Computed values

NaAcPb2S4(100) surface (I4/mmm), slab thickness = 8.9 Å; HSE; surface energy 0.35 J/m²
Ti6Pb2O(10-10) surface (P-3m1), slab thickness = 10.3 Å; GGA-PBEsol; surface energy 1.42 J/m²
copper(II) tantalate(100) surface (Imm2), slab thickness = 5.7 Å; HSEsol (remark: doubtful: it includes the strain energy of another functional's geometry); surface energy 0.86 J/m²
Hf2AgCu(110) surface (P4mm), slab thickness = 7.0 Å; MACE-MPA-0 (machine-learned potential); surface energy 1.57 J/m²
RuCoSi2(100) surface (P21), slab thickness = 9.1 Å; DFT-LDA (remark: doubtful: it includes the strain energy of another functional's geometry); surface energy 2.77 J/m²
K2MgCoH6(11-20) surface (P-3m1), slab thickness = 8.6 Å; GGA-PBEsol; surface energy 0.28 J/m²
ZnMoO4 (P2/c), (001) surface, 7.3 Å film; r²SCAN; surface energy 1.03 J/m²
ordered In0.8Ga0.2P0.2Sb0.8(010) surface (Cm), slab thickness = 8.9 Å; r2SCAN+D3(BJ); surface energy 0.58 J/m²
Fe2CoNi3(100) surface (Cmmm), slab thickness = 3.5 Å; MACE-MPA-0 (machine-learned potential); surface energy 2.15 J/m²
ScAl2(11-20) surface (P6/mmm), slab thickness = 13.4 Å; HSE (remark: doubtful: it includes the strain energy of another functional's geometry); surface energy 1.28 J/m²
La3Pt2Ge4(010) surface (C2/m), slab thickness = 6.5 Å; HSE12s (remark: doubtful: it includes the strain energy of another functional's geometry); surface energy 1.22 J/m²
Sr4SbTe2Cl(100) surface (I4/mmm), slab thickness = 9.8 Å; GGA-PBEsol; surface energy 0.35 J/m²
Y6CSe3S2 (C2/m), (010) surface, 17.4 Å film; optB86b-vdW (remark: doubtful: it includes the strain energy of another functional's geometry); surface energy 1.14 J/m²
Ti2MoGe2(101) surface (P4/mbm), slab thickness = 12.3 Å; SOGGA (remark: doubtful: it includes the strain energy of another functional's geometry); surface energy 2.44 J/m²
TiPd2In (P63/mmc), (10-10) surface, 7.6 Å film; HSE (remark: doubtful: it includes the strain energy of another functional's geometry); surface energy 1.68 J/m²
Rh2Pt3(110) surface (I4/mmm), slab thickness = 3.9 Å; r²SCAN; surface energy 2.26 J/m²
Ir4Rh(110) surface (I4/m), slab thickness = 4.3 Å; optB88-vdW (remark: doubtful: it includes the strain energy of another functional's geometry); surface energy 3.39 J/m²
Ta4Nb4Mo(110) surface (I4/mmm), slab thickness = 13.8 Å; PET-OMAD-S (machine-learned potential); surface energy 2.23 J/m²
In2STe2 (Imm2), (100) surface, 6.5 Å film; rev-vdW-DF2 (remark: doubtful: it includes the strain energy of another functional's geometry); surface energy 0.45 J/m²
FePt3Ga (C2/c), (100) surface, 8.7 Å film; PET-OMat-S (machine-learned potential); surface energy 1.33 J/m²
MnIr3Al2(10-10) surface (P-3m1), slab thickness = 7.3 Å; MACE-MPA-0 (machine-learned potential); surface energy 2.31 J/m²
Sc5PdNi4 (P4/mmm), (110) surface, 8.9 Å film; AM05 (remark: doubtful: it includes the strain energy of another functional's geometry); surface energy 1.53 J/m²
La3NOS2(110) surface (C2/m), slab thickness = 7.8 Å; r2SCAN+D3(BJ); surface energy 1.28 J/m²
ordered InAs0.2Sb0.8(100) surface (I-4), slab thickness = 10.2 Å; r²SCAN (remark: doubtful: the cells may differ in a second way, such as a distortion that only some of them made, so their differences needn't come from the stated change); surface energy 0.62 J/m²
beta-germanium nitride(10-10) surface, slab thickness = 13.9 Å; TM (remark: doubtful: it includes the strain energy of another functional's geometry); surface energy 1.72 J/m²
Ac2Cu2O5(001) surface (C2/m), slab thickness = 9.8 Å; r²SCAN; surface energy 1.40 J/m²
Au5Cu6Zn(001) surface (Immm), slab thickness = 17.7 Å; HSE (remark: doubtful: it includes the strain energy of another functional's geometry); surface energy 1.12 J/m²
Mn3IrSi (P213), (110) surface, 8.8 Å film; GGA-PBEsol (remark: doubtful); surface energy 2.21 J/m²
HfTe4(110) surface (P4/mcc), slab thickness = 18.4 Å; HSE (remark: doubtful: it includes the strain energy of another functional's geometry); surface energy 0.08 J/m²
ruthenium(0001) surface (R-3m), slab thickness = 10.7 Å; rev-vdW-DF2; surface energy 2.87 J/m²
Au4Ag5In(100) surface (C2/m), slab thickness = 14.5 Å; GGA-PBEsol; surface energy 1.18 J/m²
TaW2MoP4(11-20) surface (P-6m2), slab thickness = 4.8 Å; r²SCAN; surface energy 2.29 J/m²